First-principles data

formula & case & theory & remark & result \\
\hline
W (110), bare & reaction C4H10N* + H2O → BuNH2 + OH* at a full inhibitor layer of butylamine (bound by BuNH2 → C4H10N* + ½ H2; 6.1 per nm²), in-plane cell area 1.48 nm², pressure of the gas 10 Pa & transition-state theory on rev-vdW-DF2//r2SCAN+rVV10 & r2SCAN+rVV10 missed its lab check on layers' densities and losses; the loss may only thin the layer & log10 of the net rate per site in s⁻¹, ignoring competing reactions (150 °C) -6.2; log10 of the net rate per site in s⁻¹, ignoring competing reactions (250 °C) -4.7; log10 of the net rate per site in s⁻¹, ignoring competing reactions (350 °C) -3.7; log10 of the net rate per site in s⁻¹, ignoring competing reactions (450 °C) -3.0 \\
SiOCH model surface of methylated a-SiO$_{2}$ (2.8 Si-CH$_{3}$/nm², 1.4 OH/nm²) & reaction O-H* + Ni(dmap)2 → O-Ni(dmap)* + Hdmap (Ni(dmap)2 = bis(1-dimethylamino-2-propoxo)nickel), in-plane cell area 1.45 nm², pressure of the gas 10 Pa & transition-state theory on rev-vdW-DF2//r2SCAN+rVV10 & this method missed its lab check on sticking probabilities; a lower path may exist; a spin crossing wasn't calculated; its electronic state is in doubt; one patch of a glass that a learned potential made; the slab may have a lower form & log10 of the net rate per site in s⁻¹, ignoring competing reactions (150 °C) -0.6; log10 of the net rate per site in s⁻¹, ignoring competing reactions (250 °C) 0.6; log10 of the net rate per site in s⁻¹, ignoring competing reactions (350 °C) 1.3; log10 of the net rate per site in s⁻¹, ignoring competing reactions (450 °C) 1.4 \\
Ru (0001), bare & reaction [C6H17N2Si]* + Ru(acac)3 → acac* + [C6H17N2Si]Ru(acac)2* (Ru(acac)3 = tris(acetylacetonato)ruthenium) at a full inhibitor layer of bis(dimethylamino)dimethylsilane (bound by SiMe2(NMe2)2 → SiC6H17N2* + ½ H2; 1.9 per nm²), in-plane cell area 1.57 nm², pressure of the gas 10 Pa & transition-state theory on rev-vdW-DF2//r2SCAN+rVV10 & not checked against measurements; from a constrained structure, not a true saddle; the final products' energy is unknown; with estimated vibrations & log10 of the net rate per site in s⁻¹, ignoring competing reactions (150 °C) -35.6; log10 of the net rate per site in s⁻¹, ignoring competing reactions (250 °C) -30.2; log10 of the net rate per site in s⁻¹, ignoring competing reactions (350 °C) -26.5 \\
a-Si$_{3}$N$_{4}$ surface bearing 4.3 NH$_{2}$ groups and 4.3 NH groups per nm² & reaction N-H* + Hf(NMe2)4 → N-Hf(NMe2)3* + HNMe2 (Hf(NMe2)4 = tetrakis(dimethylamido)hafnium) at a full inhibitor layer of 1,2-ethanedithiol (bound by ethanedithiol + NH2* → C2H5S2* + NH3; 3.4 per nm²), less one molecule per cell,, in-plane cell area 1.16 nm², pressure of the gas 10 Pa & transition-state theory on r2SCAN+rVV10 & not checked against measurements; its edge-sharing tetrahedra may be unusually reactive; one patch of a glass that a learned potential made; the reference layer relaxed to a lower form; the slab has a lower form; with estimated vibrations & log10 of the net rate per site in s⁻¹, ignoring competing reactions (150 °C) -19.7; log10 of the net rate per site in s⁻¹, ignoring competing reactions (250 °C) -17.2; log10 of the net rate per site in s⁻¹, ignoring competing reactions (350 °C) -15.5 \\